Simulation summary

1. orthorhombic ordered Cd0.5Zn0.5AsP (space group C222_1), temperature: 600, bands: hse06, carriers: electrons, doping: 19: AMSET without the carriers' screening of phonons (r²SCAN's bands fitted to HSE06's, with spin-orbit coupling) inverse electron lifetime due to polar phonons in the impurity-free crystal at 600 K 64.2 per ps, n-type Seebeck coefficient S (10¹⁹ cm⁻³, 600 K, AMSET) -311 μV/K
2. tetragonal Hg2SiTe4 (space group I-4), temperature: 600, bands: hse06, carriers: electrons, doping: 19: AMSET without the carriers' screening of phonons (r²SCAN's bands fitted to HSE06's, with spin-orbit coupling) inverse electron lifetime due to polar phonons in the impurity-free crystal at 600 K 72.9 per ps, n-type Seebeck coefficient S (10¹⁹ cm⁻³, 600 K, AMSET) -221 μV/K